Simulation summary

rev-vdW-DF2 run on CCCCO adsorbed on Mo(110) (remark: this method missed its lab check) finished: formation energy (against CH4(g), H2O(g) and H2(g)) = 4.45 eV
DD-PBE0 run on substitutional Cl at the O site in low-density amorphous InGaZnO₄ (ρ = 4.75 g/cm³), O site coordinated by one Ga (1.88 Å), two In (2.10, 2.22 Å) and one Zn (2.48 Å) in the pristine host, Fermi level at CBM, relative to ½Cl₂ and ½O₂ (remark: a learned potential made the glass; not checked against measurements; one site in one model; may include the glass's own relaxation) finished: formation energy (charge +1) = 2.49 eV
HSE06 (relaxed in HSE06) run on O interstitial in 1:4:1 (In:Ga:Zn) amorphous In-Ga-Zn oxide, at a site where it rests at charge 0 as a peroxide ion, with O bonded to Ga at 1.84 Å, Zn at 2.04 Å, and O bonded to In at 2.22 Å, Ga at 2.28 Å, Fermi level at the conduction band minimum, against ½O2 (remark: a learned potential made the glass; not checked against measurements, and a related check on crystals missed; one site in one model; includes a lasting rearrangement of the glass) finished: formation energy (charge 0) = 1.14 eV, formation energy (charge -2) = -2.04 eV
optB88-vdW//rev-vdW-DF2 run on WBr on W(110) (remark: the same calculation in rev-vdW-DF2 missed its lab check; some starts fell apart, so it may be short-lived) finished: formation energy (against W(s), HBr(g) and H2(g)) = -0.87 eV
RPBE//rev-vdW-DF2 run on CH₂CH(CH)O on Ir(111) (remark: the same calculation in rev-vdW-DF2 missed its lab check) finished: formation energy (against CH4(g), H2O(g) and H2(g)) = 4.94 eV
r2SCAN+rVV10//rev-vdW-DF2 run on CH₃CNHC on Rh(111) (remark: the same calculation in rev-vdW-DF2 missed its lab check; the slab's lower magnetic state isn't used) finished: formation energy (against CH4(g), NH3(g) and H2(g)) = 3.46 eV
rev-vdW-DF2 run on RuCl(CO) on CsCl-structured RuSi(110), mixed Ru/Si termination (remark: this method missed its lab check) finished: formation energy (against Ru(s), CH4(g), H2O(g), HCl(g) and H2(g)) = 1.01 eV
r2SCAN+rVV10//rev-vdW-DF2 run on NH₂ on Ru(0001) in the presence of preadsorbed acac (2.5 ligands/nm²), 1.59 nm² cell, acac: acetylacetonate (remark: the same calculation in rev-vdW-DF2 missed its lab check on clean surfaces) finished: formation energy (against NH3(g) and H2(g)) = -0.88 eV
r2SCAN run on amorphous indium gallium oxide (In:Ga = 2:1 in atomic ratio) with interstitial fluorine, site where it relaxes to a fluoride ion in the -1 charge state, F coordinated to Ga (1.98 Å) and In (2.30 Å), Fermi level at the CBM, relative to ½F₂ (remark: a learned potential made the glass; not checked against measurements; one site in one model) finished: formation energy (charge -1) = -2.89 eV
HSE06 (relaxed in HSE06) run on O interstitial in 10:1:1 (In:Ga:Zn) amorphous In-Ga-Zn oxide, site that forms a peroxide in charge state 0, with O–In bond lengths of 2.18 and 2.26 Å for one O and 2.16 and 2.22 Å for the other, EF at the CBM, referenced to ½O₂ (remark: a learned potential made the glass; not checked against measurements, and a related check on crystals missed; one site in one model) finished: formation energy (charge 0) = 1.08 eV, formation energy (charge -1) = 0.88 eV, formation energy (charge -2) = 0.03 eV
optB88-vdW//rev-vdW-DF2 run on c-C(CCH₃)CCHCHCH on NiSi(111) with mixed Ni/Si termination (remark: the same calculation in rev-vdW-DF2 missed its lab check) finished: formation energy (against CH4(g) and H2(g)) = 6.99 eV
r2SCAN+rVV10//rev-vdW-DF2 run on CH₂NCH₂ adsorption on Ni-terminated δ-Ni₂Si(100), axes ordered b < a < c (remark: the same calculation in rev-vdW-DF2 missed its lab check) finished: formation energy (against CH4(g), NH3(g) and H2(g)) = 2.49 eV
RPBE//rev-vdW-DF2 run on Nb(CO)₄ surface species on a NbSi₂(101̄2) slab with silicon termination (remark: the same calculation in rev-vdW-DF2 missed its lab check; the surface itself rearranges) finished: formation energy (against Nb(s), CH4(g), H2O(g) and H2(g)) = 7.23 eV
r2SCAN run on interstitial F in amorphous Ga-Zn oxide (Ga:Zn = 1:5), mean over sites, Fermi level at the conduction band minimum, against ½F2 (remark: a learned potential made the glass; not checked against measurements) finished: formation energy (charge -1) = -3.41 eV
DD-PBE0 run on N on O's site in amorphous In-Ga-Zn oxide (In:Ga:Zn = 3:1:1), at an O site originally bonded to Zn at 2.07 Å, In at 2.12 Å, In at 2.16 Å, In at 2.22 Å, Fermi level at the conduction band minimum, against ½N2 and ½O2 (remark: a learned potential made the glass; not checked against measurements, and a related check on crystals missed; one site in one model) finished: formation energy (charge +1) = 6.00 eV, formation energy (charge -1) = 3.65 eV
RPBE//rev-vdW-DF2 run on Ti(CH3)CpCl2 adsorbed on Al-terminated γ-TiAl(110) (remark: the same calculation in rev-vdW-DF2 missed its lab check) finished: formation energy (against Ti(s), CH4(g), HCl(g) and H2(g)) = 4.27 eV
r2SCAN run on interstitial oxygen near the interface between amorphous HfO₂ and the underlying amorphous InGaZn₄O₇, 1.2 Å into a-HfO₂ from interface 1, q = +2: 2 O neighbors, q = -2: 2 Hf + 1 Zn neighbors, EF = E_VBM(a-InGaZn₄O₇), O₂ molecule reference (remark: one site in one model; includes a wider rearrangement of the stack; the defect moves or rebonds away from this site; not checked against measurements) finished: formation energy (charge -2) = 2.28 eV
r2SCAN+rVV10//rev-vdW-DF2 run on cyclo[C(CH3)(SiH)CHCHCHCH] adsorbed on Si-terminated PtSi(011) (axes b < a < c) (remark: the same calculation in rev-vdW-DF2 missed its lab check) finished: formation energy (against CH4(g), SiH4(g) and H2(g)) = 5.29 eV
r2SCAN+rVV10//rev-vdW-DF2 run on c-C(CH₂CH₃)CH₂CH₂CH₂CH₂ on IrAl(110) with mixed Al/Ir termination (remark: the same calculation in rev-vdW-DF2 missed its lab check) finished: formation energy (against CH4(g) and H2(g)) = 5.38 eV
optB88-vdW//rev-vdW-DF2 run on Mo(NH)(CO)₂ adsorbate on the mixed molybdenum/nitrogen termination of beta-Mo₂N(001) (remark: the same calculation in rev-vdW-DF2 missed its lab check) finished: formation energy (against Mo(s), CH4(g), H2O(g), NH3(g) and H2(g)) = 1.85 eV
HSE06 run on oxygen vacancy (V_O) close to the interface between amorphous Al₂O₃ and amorphous InGa₃Zn₂O₈, layer: amorphous Al₂O₃, distance from interface 2: 3.1 Å, bonded atoms: 3 Al, Fermi level: VBM of a-InGa₃Zn₂O₈, reference: O₂ molecules (remark: one site in one model; not checked against measurements) finished: formation energy (charge +1) = 2.18 eV, formation energy (charge 0) = 5.71 eV
HSE06 run on H interstitial in 1:3:6 (In:Ga:Zn) amorphous In-Ga-Zn oxide, average for 7 sites where 1 Ga and 1 Zn surround the hydroxyl oxygen, Fermi energy at the conduction band edge, chemical potential set by ½H₂ (remark: a learned potential made the glass; not checked against measurements) finished: formation energy (charge +1) = -0.44 eV
r2SCAN+rVV10//rev-vdW-DF2 run on AlBr₂ surface species on an Al₃Ta(110) slab with aluminum termination (remark: the same calculation in rev-vdW-DF2 missed its lab check) finished: formation energy (against Al(s), HBr(g) and H2(g)) = -3.51 eV
HSE06 run on amorphous gallium zinc oxide (Ga:Zn = 1:1 in atomic ratio) with interstitial oxygen, at a site where it rests at charge 0 as a peroxide ion, with O bonded to Zn at 2.02 Å, Ga at 2.04 Å, Zn at 2.25 Å, and O bonded to Zn at 1.99 Å, Zn at 2.02 Å, Fermi level at the conduction band minimum, against ½O2 (remark: a learned potential made the glass; not checked against measurements, and a related check on crystals missed; one site in one model) finished: formation energy (charge 0) = 0.97 eV, formation energy (charge -2) = -1.98 eV
optB88-vdW//rev-vdW-DF2 run on Co(cyclo[CCHCHCHCH])(CO)2 adsorbed on Si-terminated CoSi2(111) (remark: the same calculation in rev-vdW-DF2 missed its lab check; some starts fell apart, so it may be short-lived) finished: formation energy (against Co(s), CH4(g), H2O(g) and H2(g)) = 8.55 eV
HSE06 (relaxed in HSE06) run on one added water molecule (whole or as two hydroxyls) in amorphous In-Zn oxide (In:Zn = 1:2), at a site beside a void where it rests at charge 0 as two hydroxyls, with O bonded to Zn at 1.99 Å, In at 2.18 Å, In at 2.36 Å, and O bonded to In at 2.20 Å, In at 2.21 Å, Zn at 2.46 Å, Fermi level at the conduction band minimum, against water vapour (remark: a learned potential made the glass; not checked against measurements, and a related check on crystals missed; without dispersion; one site in one model) finished: formation energy (charge 0) = -1.18 eV
rev-vdW-DF2 run on SiHN(CH₃)₂ surface species on a TaSi₂(101̄2) slab with silicon termination (remark: this method missed its lab check) finished: formation energy (against CH4(g), NH3(g), SiH4(g) and H2(g)) = 0.19 eV
rev-vdW-DF2 run on Co(cyclo[C(CHCH3)CHCHCHCH]) adsorbed on Al/Co-terminated CoAl(110) (remark: this method missed its lab check; the program warned about an electronic state) finished: formation energy (against Co(s), CH4(g) and H2(g)) = 6.34 eV
HISS run on oxygen vacancy (V_O) close to the interface between amorphous HfO₂ and amorphous Al₂O₃, 0.5 Å from interface 2 in a-HfO₂, coordinated by 1 Al and 3 Hf, EF at the a-HfO₂ VBM, chemical potential referenced to O₂ molecules (remark: one site in one model; not checked against measurements) finished: formation energy (charge +1) = 2.33 eV, formation energy (charge 0) = 6.37 eV, formation energy (charge -1) = 11.92 eV
DD-PBE0 run on F on O's site in amorphous In-Zn oxide (In:Zn = 1:1), at an O site originally bonded to Zn at 1.95 Å, In at 2.05 Å, In at 2.11 Å, Fermi level at the conduction band minimum, against ½F2 and ½O2 (remark: a learned potential made the glass; not checked against measurements; one site in one model) finished: formation energy (charge +1) = -1.05 eV
RPBE//rev-vdW-DF2 run on Mo(PF₃)₂ bound to the silicon-terminated (101̄1) face of hexagonal-phase MoSi₂ (remark: the same calculation in rev-vdW-DF2 missed its lab check) finished: formation energy (against Mo(s), HF(g), PH3(g) and H2(g)) = -2.88 eV
rev-vdW-DF2 run on HfF adsorbed on Hf/N-terminated HfN(100) (remark: this method missed its lab check; the program warned about an electronic state) finished: formation energy (against Hf(s), HF(g) and H2(g)) = -0.71 eV